Computed values

We ran MACE-MPA-0 (machine-learned potential) on orthorhombic HfSeH2 [Pmn2_1] and found that its lowest optical phonon frequency at Γ (imaginary shown as negative) is 67.34 1/cm.
When Mg2SCl2 [P-3m1] is calculated with r2SCAN+D3(BJ), the lowest optical phonon frequency at Γ (imaginary shown as negative) is 101.4 1/cm, the lattice thermal conductivity (κ_xx + κ_yy + κ_zz)/3 at 300 K is 6.514 W/mK, the phonon thermal conductivity perpendicular to the c-axis at 300 K is 9.039 W/mK and the orientation-averaged phonon thermal conductivity at 300 K for isotopically pure material is 6.649 W/mK.
When tetragonal AgCuHgSiS4 [I-4] is calculated with DFT (PBEsol), the lowest optical phonon frequency at Γ (imaginary shown as negative) is 32.92 1/cm.
We ran PET-OMAD-S (machine-learned potential) on Li2AlBSe4 [I-4] and found that its lowest optical phonon frequency at Γ (imaginary shown as negative) is 73.73 1/cm.
We ran CHGNet 0.3.0 (machine-learned potential) on tetragonal Ga3AlN4 [I-42m] and found that its lowest optical phonon frequency at Γ (imaginary shown as negative) is 155.5 1/cm.
We ran PET-OMat-S (machine-learned potential) on cubic RuAu3 [Pm-3m] (constrained to the RuPt3 lattice) and found that its lowest optical phonon frequency at Γ (imaginary shown as negative) is 112.8 1/cm.
When KAgSnCl6 [P312] is calculated with DFT (PBEsol), the lowest optical phonon frequency at Γ (imaginary shown as negative) is 19.05 1/cm, the average ε_∞ is 2.986 and the long-wavelength index of refraction (isotropic average) is 1.728.
When rhombohedral Y2Si [R-3m] is calculated with PET-OMat-S (machine-learned potential), the lowest optical phonon frequency at Γ (imaginary shown as negative) is 127.0 1/cm.